DFT results

Ba1 O3 Ta1 (No. 221) was studied in MACE-MPA-0 (machine-learned potential), where its average volume per atom equals 14.1 Å³/atom.

F1 Ge1 Si1 Y3 (No. 25) (1 + 1 superlattice) was studied in PET-MAD-S 1.6 (machine-learned potential) (remark: doubtful: it relaxed to a cell whose proportions differ from the given one's by over 8%), where its average volume per atom equals 23.8 Å³/atom.

Within PET-OMAD-S (machine-learned potential), As2 Nb2 P2 Ta1 V1 (No. 25) (1 + 1 superlattice) is found to have an E<sub>f</sub> of -0.84 eV/atom.

In experiments on Y2O3 (Ia-3), the electronic permittivity is 3.7 (from n squared). A-type Y<sub>2</sub>O<sub>3</sub> was studied in DFT-PBEsol, where its mean clamped-ion dielectric constant equals 4.477.

Within LAK, a two-dimensional crystal of S1 Se1 W1 (two layers, parallel, S over Se) is found to have a computed lowest direct bandgap of 1.271 eV.

Within SevenNet-l3i5+D3(BJ) (machine-learned potential), Ga1 In1 N3 Sc1 (No. 6) (1 + 1 superlattice) is found to have a G<sub>Hill</sub> of 51.32 GPa and a polycrystalline Young's modulus (Hill) of 138.0 GPa.

Within r2SCAN+rVV10, a two-dimensional crystal of In1 Se1 is found to have an E<sub>f</sub> of -0.60 eV/atom.

As1 La1 Rh1 (No. 109) was studied in DFT-r2SCAN, where its E<sub>f</sub> equals -1.30 eV/atom.

S2 Se1 Te1 Zn4 (No. 6) was studied in DFT-PBE, where its average volume per atom equals 23.2 Å³/atom.

CoCu (P-3m1) was studied in DFT-PBEsol, where its magnetic moment equals 0.82 Bohr magnetons per atom.

Within DFT-PBE, C1 Hf1 Mo1 N1 (No. 156) (1 + 1 superlattice) is found to have a speed of sound (shear waves, polycrystal) of 3.269 km/s and a Debye temperature derived from elastic moduli of 480.9 K.

Within MACE-MPA-0 (machine-learned potential), MgCd3Se4 (P-43m) is found to have an average volume per atom of 29.4 Å³/atom.

Within Stillinger-Weber (force field), Hg2 Se1 Te1 (No. 156) is found to have an average volume per atom of 30.8 Å³/atom.

Within PBE+D3(BJ), Hf1 S2 Se1 Te1 Zr1 (No. 6) (2 + 2 superlattice) is found to have a computed E<sub>gap</sub> of 0.00 eV.

Within DFT-r2SCAN, Tl2TeCl6 (Fm-3m) is found to have a CBM effective mass of 0.55 m_e.

Within rVV10, Al2 As2 Ga1 Sb2 Ti1 (No. 115) (2 + 2 superlattice) is found to have a largest atomic spin magnetic moment of 0.728 μB.

In2GaAlSb2As2 (P-4m2) (4 + 4 superlattice) was studied in DFT-r2SCAN, where its average volume per atom equals 28.6 Å³/atom.

Within PET-OMAD-S (machine-learned potential), Cd1 Mg1 S1 Se1 (No. 24) (1 + 1 superlattice) is found to have a compression modulus of 53 GPa.

A two-dimensional crystal of Se2 Ti1 was studied in PBE+D3(BJ), where its density of states within about 0.2 eV of the Fermi energy equals 0.304 states/eV per atom.

Au4 Pt1 (No. 166) was studied in DFT-PBEsol, where its a-axis lattice constant equals 2.855 Å, its c-axis lattice parameter equals 35.13 Å, its density equals 19.74 g/cm3, its mean NN distance equals 2.837 Å and its mean Au–neighbor distance (12 nearest neighbors) equals 2.865 Å.

A two-dimensional crystal of Bi1 S1 Sb1 Te2 (two layers, parallel, Te over S) was studied in PBE+D3(BJ), where its a-axis lattice constant equals 4.175 Å, its mean NN distance equals 2.959 Å, its separation of the outermost nuclei along the surface normal equals 16.70 Å and its distance between the centres of the two layers equals 9.763 Å.

Within r2SCAN+rVV10, a two-dimensional crystal of Ge1 Sb2 Se4 (remark: doubtful) is found to have a valence band maximum below the vacuum level of 4.98 eV.

fcc Sc was studied in DFT-r2SCAN, where its density of states within about 0.4 eV of the Fermi energy equals 1.794 states/eV per atom.

Cu1 Ni1 Rh1 (No. 44) was studied in DFT-PBE, where its density of states within about 0.4 eV of the Fermi energy equals 1.308 states/eV per atom, its spin polarization ratio near the Fermi energy equals -36.63 % and its largest atomic spin magnetic moment equals 0.704 μB.